Calculations on Eu2Au4GaGe3 (P-4m2) with r²SCAN yield a net moment of 1.37 μB per atom.

With r²SCAN, we obtain for TaFeSb (#186) a calculated smallest direct gap of 0.322 eV.

Calculations on KAgBa2Sb2 (#187) with HSE yield a density of states within about 0.4 eV of the Fermi level of 0.129 states/eV per atom.

With r²SCAN, we obtain for VWNi8 (#47) a density of states within about 0.2 eV of the Fermi level of 1.377 states/eV per atom.